Simulation summary

According to DFT-r2SCAN, Li5AlO4 in Pmmn has a formation energy per atom of -2.4 eV atom⁻¹. At the r²SCAN+rVV10 level, orthorhombic tantalum oxytrifluoride in Cmcm shows a formation energy per atom of -3.4 eV atom⁻¹. At the r²SCAN+rVV10 level, hexagonal sodium terbium chloride (Na3Tb5Cl18) in P-6 shows a formation energy per atom of -2.6 eV atom⁻¹. According to r²SCAN+rVV10, rhombohedral MgAl2Se2S2 in R-3m has a formation energy per atom of -1.2 eV atom⁻¹. At the DFT-PBE level, tetragonal cesium rhodium phosphide (CsRh2P2) in I4/mmm shows a formation energy per atom of -0.8 eV atom⁻¹. According to DFT-r2SCAN, GdCu2Sn2 in P4/nmm has a formation energy per atom of -0.4 eV atom⁻¹. At the r²SCAN+rVV10 level, monoclinic Cs3TeI in P21/m shows a formation energy per atom of -1.4 eV atom⁻¹. At the DFT-r2SCAN level, monoclinic silver lanthanum oxide (AgLa3O5) in Pm shows a formation energy per atom of -3.1 eV atom⁻¹. At the r²SCAN+rVV10 level, tetragonal lutetium bismuth oxide (LuBiO4) in I-4m2 shows a formation energy per atom of -2.2 eV atom⁻¹. At the DFT-r2SCAN level, βII-lithium zinc silicate shows a formation energy per atom of -2.5 eV atom⁻¹. At the DFT-HSE06 level, BeTe in P42/mnm shows a formation energy per atom of -0.4 eV atom⁻¹. According to r²SCAN+rVV10, monoclinic platinum titanium telluride (PtTi2Te4) in C2/m has a formation energy per atom of -0.7 eV atom⁻¹. At the r²SCAN+rVV10 level, monoclinic lutetium indium telluride (Lu3InTe5) in P21/m shows a formation energy per atom of -1.3 eV atom⁻¹. According to optB86b-vdW, inverse perovskite La3InO has a formation energy per atom of -1.5 eV atom⁻¹. At the DFT-r2SCAN level, rhombohedral strontium hexafluorogermanate in R-3m shows a formation energy per atom of -3.3 eV atom⁻¹. According to r²SCAN+rVV10, orthorhombic Ca-Lu-Pt compound CaLuPt in Cmcm has a formation energy per atom of -0.8 eV atom⁻¹. At the r²SCAN+rVV10 level, Cr3Si-type Nb3Rh shows a formation energy per atom of -0.3 eV atom⁻¹. According to DFT-r2SCAN, Ni2Ir2Pt in I4/mmm has a formation energy per atom of 0.0 eV atom⁻¹. According to DFT-r2SCAN, cubic Li-Ba-Sr-Pt compound LiBaSrPt in F-43m has a formation energy per atom of -0.4 eV atom⁻¹. According to DFT-PBEsol, orthorhombic rhodium zinc antimonide (RhZnSb) in Pnma has a formation energy per atom of -0.2 eV atom⁻¹. According to DFT-r2SCAN, hexagonal Th-Ru-Ir-Sn compound Th3RuIr2Sn3 in P-62m has a formation energy per atom of -0.9 eV atom⁻¹. At the DFT-r2SCAN level, monoclinic Be4P6N12S in Cm shows a formation energy per atom of -0.6 eV atom⁻¹. According to DFT-PBE, antifluorite magnesium plumbide has a formation energy per atom of -0.1 eV atom⁻¹. In experiments on Mg2Pb (Fm-3m), the formation enthalpy is -52.72 kJ/mol, or -0.1821 eV/atom. At the HSE06+D3 level, rhombohedral ThCdAsN in R-3m shows a formation energy per atom of -1.2 eV atom⁻¹. According to DFT-PBE, tetragonal Sc-Ni-Al compound ScNi4Al8 in I4/mmm has a formation energy per atom of -0.6 eV atom⁻¹. At the DFT-r2SCAN level, cubic Rh-In-Sn compound Rh3In3Sn4 in Im-3m shows a formation energy per atom of -0.5 eV atom⁻¹. According to DFT-r2SCAN, tetragonal La-Ni-Be compound LaNi2Be2 in I4/mmm has a formation energy per atom of -0.2 eV atom⁻¹. According to DFT-r2SCAN, trigonal rubidium calcium hafnium nitride (Rb2CaHf11N16) in P-3m1 has a formation energy per atom of -1.7 eV atom⁻¹. According to DFT-r2SCAN, rhombohedral lead tin telluride (Pb5Sn4Te10) in R-3m has a formation energy per atom of -0.4 eV atom⁻¹. At the r²SCAN+rVV10 level, hexagonal lanthanum gold silicide (LaAuSi) in P-6m2 shows a formation energy per atom of -0.9 eV atom⁻¹. According to r²SCAN+rVV10, AlTaO4 in I41md has a formation energy per atom of -3.2 eV atom⁻¹. At the DFT-r2SCAN level, orthorhombic yttrium cobalt germanide (Y2CoGe6) in Amm2 shows a formation energy per atom of -0.5 eV atom⁻¹.